Calculated properties

tetragonal ordered Sn₀.₅Si₀.₅O₂ (P-42₁m); r²SCAN (remark: doubtful: it includes the strain energy of another functional's geometry); enthalpy of formation: -2.31 eV/atom
rhombohedral Ga₆AlP₃As₄ (R3m), under biaxial strain of +1% in the (0001) plane; PBEsol; calculated band gap Eg: 0.82 eV
hexagonal InGaTe₃ (P6₃/mmc); PBE; bulk modulus: 39 GPa
D019 Fe₃Sn (P6₃/mmc), collinear AFM, moments changing sign from one (0001) plane to the next; PBE; D(E) averaged from about 0.2 eV below to about 0.2 eV above EF: 0.944 states/eV per atom; maximum spin magnetic moment on a single atom: 2.157 μ_B; energy relative to the ferromagnetically initialized state: 174.4 meV per Fe atom [experimental value: Fe3Sn (D0_19, P63/mmc): ordered moment = 2.27 μB (for Fe, 77 K)]
orthorhombic InYSc₂N₄ (Pmm2); PET-OMAD-S (machine-learned potential); bulk modulus: 147 GPa
wurtzite CuCl (P63mc), +1% biaxial strain in the (0001) plane, other dimensions held; PBE; mean nearest-neighbour distance: 2.361 Å; minimum distance from Cu to its nearest neighbors: 2.361 Å; distance from Cu to its farthest first-shell neighbor: 2.376 Å
Zr2NbCN2 (Cm), Cm order with 56% unlike pairs; PBEsol; enthalpy of formation: -1.05 eV/atom
monoclinic Cu₇AuIn₄ (P2/m); WC; D(E) averaged from about 0.4 eV below to about 0.4 eV above EF: 0.238 states/eV per atom
perovskite CaMnO₃ (Pnma); r²SCAN (remark: not the ground state); net spin moment: 0.60 μB per atom
trigonal HfTa₂C₃ (P-3m1), under biaxial strain of -3.6% in the (0001) plane; SevenNet-0 (machine-learned potential); volume per atom: 11.2 Å^3/atom
LiBO2 (P21/c); PBEsol (remark: doubtful); hole conductivity effective mass (directional harmonic mean): 2.140 m0
tetragonal RbCl₃ (I4/mmm); PET-MAD-S 1.6 (machine-learned potential) (remark: doubtful: it relaxed to a cell whose proportions differ from the given one's by over 8%); enthalpy of formation: -0.76 eV/atom